Simulation summary

HSE06-D3(BJ)//r2SCAN+rVV10 predicts that the reaction O-H* + Hf(NMe2)4 → O-Hf(NMe2)3* + HNMe2 (Hf(NMe2)4 = tetrakis(dimethylamido)hafnium) at a full inhibitor layer of (dimethylamino)trimethylsilane (bound by SiMe3(NMe2) + H* → SiC3H9* + C2H7N; 3.1 per nm²), less one molecule per cell, on hydroxylated monoclinic HfO2(-111), with 2.3 terminal OH and 2.3 bridging OH per nm² (1.31 nm² cell) (remark: not checked against measurements; a surface atom is drawn up, over an unknown barrier; other bonds change too; the reference layer relaxed to a lower form) has an overall energy change of reaction from isolated reactants to isolated products of -1.45 eV.